BiAu2AgCa4 [R-3m, No. 166] was studied in PET-OMat-S (machine-learned potential), where its Hill shear modulus equals 15.79 GPa, its E_Hill equals 40.81 GPa, its C11 equals 68.61 GPa, its C12 equals 31.40 GPa, its C13 equals 25.03 GPa and its C33 equals 29.68 GPa.
The (001) surface of FePt2Ni6 [C2/m] (21.6 Å film) was studied in AM05 (remark: doubtful: it includes the strain energy of another functional's geometry), where its surface energy σ equals 2.86 J/m2.